First-principles data

r2SCAN meta-GGA predicts that a (10-10) slab of hexagonal Zr5Sn3N [No. 193] (Sn-terminated, with Zr beneath) has a vacuum work function of 4.21 eV.
r2SCAN meta-GGA gives a (10-10) slab of C14 TaMn2 (Mn-terminated, with 2 Ta beneath) a vacuum work function of 4.19 eV.
r2SCAN meta-GGA gives the (001) surface of YRhGe2 [Immm] (ending in half a plane of Y over 2 Ge) a vacuum work function of 2.79 eV.
r2SCAN meta-GGA predicts that a (001) slab of tetragonal ZrCuGeAs [No. 129] (terminated by 2 Cu, with As beneath) has a vacuum work function of 4.78 eV.
r2SCAN meta-GGA predicts that the (001) surface of MnIr3Al4 [Pmmm] (ending in IrAl over IrAl and MnAl) has a vacuum work function of 5.13 eV.
r2SCAN meta-GGA predicts that a (110) slab of tetragonal MoNi4 [No. 87] (Ni-terminated, with Ni and Mo beneath) has a vacuum work function of 4.54 eV.
r2SCAN meta-GGA gives the (001) surface of LuFe2Si2 [I4/mmm] (ending in Si over 2 Fe) a vacuum work function of 4.61 eV.
r2SCAN meta-GGA predicts that a (100) slab of cubic V3Sn [No. 223] (terminated by half a layer of V, with V2Sn beneath) has a vacuum work function of 4.02 eV.
r2SCAN meta-GGA predicts that a (011) slab of orthorhombic CaCuRhO4 [No. 74] (O-terminated, with 2 O beneath) has a vacuum work function of 5.77 eV.
r2SCAN meta-GGA predicts that a (10-11) slab of rhombohedral Ti2AlN [No. 160] (Al-terminated, with Ti beneath) has a vacuum work function of 4.48 eV.
r2SCAN+rVV10 predicts that the (221) surface of La2InBi5 [Cmmm] (ending in LaBi over InBi3) has a vacuum work function of 3.99 eV.
r2SCAN meta-GGA gives a (100) slab of monoclinic palladium diphosphide (PdP2) [No. 15] (P-terminated, with Pd beneath) a vacuum work function of 5.25 eV.
r2SCAN meta-GGA gives the (001) surface of TbNiGe3 [Cmmm] (ending in NiGe2 over TbGe) a vacuum work function of 5.06 eV.
r2SCAN meta-GGA predicts that a (10-11) slab of hexagonal Laves phase WBe2 (WBe-terminated, with Be beneath) has a vacuum work function of 4.60 eV.
r2SCAN meta-GGA predicts that a (113) slab of tetragonal LaIrSiP [No. 129] (terminated by P (out of LaP), with La (out of LaP) and Si beneath) has a vacuum work function of 3.94 eV.
r2SCAN meta-GGA predicts that a (10-10) slab of hexagonal mercury (Hg) [No. 191] (Hg-terminated, with Hg beneath) has a vacuum work function of 4.19 eV. Measurements on Hg (solid, R-3m) find a work function of 4.49 eV (83 to 234 K, photoelectric threshold).
r2SCAN meta-GGA predicts that the (0001) surface of Ti3O [P312] (ending in 2 O over 3 Ti) has a vacuum work function of 4.58 eV.
r2SCAN meta-GGA predicts that the (10-11) surface of hexagonal BaVS3 [P63/mmc] (ending in half a plane of S over V) has a vacuum work function of 5.73 eV.
r2SCAN meta-GGA predicts that a (001) slab of monoclinic Ti5TaC5 [No. 12] (Ti-terminated, with TiC beneath) has a vacuum work function of 2.76 eV.
r2SCAN meta-GGA predicts that a (001) slab of tetragonal Hf2Hg [No. 139] (terminated by half a layer of Hg, with Hf beneath) has a vacuum work function of 4.07 eV.
r2SCAN meta-GGA predicts that a (310) slab of cubic Sr3Ta4O12 [No. 204] (terminated by 2 O, with 2 O and Sr2Ta2O2 beneath) has a vacuum work function of 3.08 eV.
r2SCAN meta-GGA predicts that a (101) slab of tetragonal SrNiGe3 [No. 107] (Sr-terminated, with Ge and Ni beneath) has a vacuum work function of 1.91 eV.
r2SCAN meta-GGA gives the (110) surface of β-PaH3 [Pm-3n] (ending in H over Pa) a vacuum work function of 2.96 eV.
r2SCAN+rVV10 predicts that a (20-1) slab of monoclinic Cu2CdSnTeSe3 [No. 8] (CdSe2-terminated, with Sn beneath) has a vacuum work function of 5.24 eV.